First-principles data

crystal  space group  system  theory  remark  result
CePd2Zn3  P6/mmm, hexagonal  -  PBEsol  -  electronic DOS in a window of about ±0.4 eV centered on the Fermi energy 1.825 states/eV per atom; near-E_F spin polarization 40.89 %; highest spin moment of any atom 0.586 μ_B
Pt7Ge  Fm-3m, cubic  neutral germanium antisite on the platinum site (next to 12 Pt), cell size N_atoms = 32  rMS-RPBEl  -  electronic DOS in a window of about ±0.4 eV centered on the Fermi energy 0.834 states/eV per atom
Ta4V3  P6/mmm, hexagonal  neutral tantalum vacancy (14-fold site), cell size N_atoms = 28  PBEsol  -  electronic DOS in a window of about ±0.4 eV centered on the Fermi energy 1.099 states/eV per atom
Ti2As  Pnma, orthorhombic  substitutional tin impurity at the arsenic site, substituted fraction x = 1/8  HSE06  -  electronic DOS in a window of about ±0.4 eV centered on the Fermi energy 0.600 states/eV per atom
Mg2ZrPt3  P4/mmm, tetragonal  -  PBEsol  -  electronic DOS in a window of about ±0.4 eV centered on the Fermi energy 0.499 states/eV per atom
ScTe  P6_3/mmc, hexagonal  substitutional tin impurity at the scandium site, Sn doping level: 6.25%  TM  -  electronic DOS in a window of about ±0.4 eV centered on the Fermi energy 0.639 states/eV per atom
cubic perovskite BaNbO3  Pm-3m, cubic  -  r²SCAN+D3(BJ)-ATM+SOC  doubtful  electronic DOS in a window of about ±0.4 eV centered on the Fermi energy 0.289 states/eV per atom
V2MoMn  Pmma  -  mBEEF  -  electronic DOS in a window of about ±0.4 eV centered on the Fermi energy 0.585 states/eV per atom